Compound  Symmetry  System  Functional  Remark  Result
gas-phase dissociative ionization e⁻ + Ir(thd)(CO)2 → Ir(thd)(CO)⁺ + CO + 2 e⁻  -  thd: 2,2,6,6-tetramethyl-3,5-heptanedionato  B2GP-PLYP-D3(BJ)//ωB97X-D3(BJ)  not checked against measurements; includes a large, rough spin-orbit shift  thermodynamic threshold (T = 0 K) 10.65 eV
α-Al₂O₃  R3̄c  N_{O}–C_{O} center, charge 0, spin 1/2, about C1 symmetry, nucleus: Al with 5 O at 1.85 to 2.06 Å, 2.38 Å from the atom with the most spin  r2SCAN on HSE06 geometries  -  e²qQ/h of ²⁷Al -5.93 MHz; spin-up minus spin-down electron count in the atom's Voronoi cell 0.054 electrons
aqueous [Al(C2H4NO2)2(H2O)2]⁺  -  octahedral, singlet, ligand bound by 2 amine N and 2 carboxyl O; ligand, in any protonation state: glycinate  B3LYP-D4/C-PCM with no outer waters  -  maximum harmonic vibrational wavenumber 3805 cm⁻¹
monoclinic HfO₂  P2₁/c  Nᵢ–Si_{Hf} center, in its lowest form at each charge  HSE06  not checked against measurements  CTL (+1/-1) referenced to the valence band edge, cell volume changed hydrostatically by -1.5% 2.699 eV; CTL (+1/-1) referenced to the valence band edge, cell volume changed hydrostatically by +1.5% 2.631 eV; ε(+1/-1) − E_VBM at -2% biaxial (001) strain 2.871 eV; (+1/-1) charge transition level above the VBM at -1% strain under uniaxial stress along [100] 2.667 eV; (+1/-1) charge transition level above the VBM at +1% strain under uniaxial stress along [100] 2.647 eV
amorphous In-Ga-Zn-O (In:Ga:Zn = 2:2:1)  -  O atom (bonded to 1 In, 2 Ga and 1 Zn at 1.86 to 2.24 Å), defect-free, quenched sample 1  LAK on r2SCAN geometries  such values missed their lab check; a learned potential made the glass  ¹⁷O QCC (C_Q) 3.17 MHz
SrPtSb  P-6m2  r2SCAN structure  HSE06 + Boltzmann transport with a constant relaxation time  the same calculation in r2SCAN missed its lab check on Hall coefficients for a constant mean free path; without dispersion, so weakly bound layers or chains may lie too far apart; so anisotropic that a polycrystal's value can lie far from the mean  weak-field ordinary Hall coefficient at 295 K with the magnetic field along the a axis 2.04 ×10⁻¹⁰ m³/C; ordinary Hall resistivity per unit field ρ_H/B at 295 K for weak B along c (negative for electron-like conduction) 6.25 ×10⁻¹⁰ m³/C; low-field ordinary Hall constant at 295 K, averaged over field directions (positive if hole-like) 3.44 ×10⁻¹⁰ m³/C
the reaction N2H4* → NH2NH* + H* on Mo(110) precovered with 10.7 F per nm²  -  1.12 nm² cell  RPBE//rev-vdW-DF2  the layer has a lower arrangement that the search missed; the layer rearranges into a higher form than its reference, and a lower one may exist  forward barrier E_a,fwd, referenced to the adsorbed reactant 1.34 eV; activation barrier for the back reaction starting from separately adsorbed products 1.89 eV; TS energy shift, covered minus clean surface, gas-referenced 0.20 eV
reaction 13/6 TaSi2(s) + Ta(CH3O)5(g) → 5/2 SiO2(s) + 11/6 SiC(s) + 19/6 TaC(s) + 15/2 H2(g)  -  -  rev-vdW-DF2  this method missed its lab check, putting depositions too far uphill  ΔE_elec of reaction -8.92 eV; thermodynamic driving force as ΔG of reaction at 200 °C, each gas at 1 bar -13.19 eV; thermodynamic driving force as ΔG of reaction at 300 °C, each gas at 1 bar -13.74 eV; thermodynamic driving force as ΔG of reaction at 400 °C, each gas at 1 bar -14.31 eV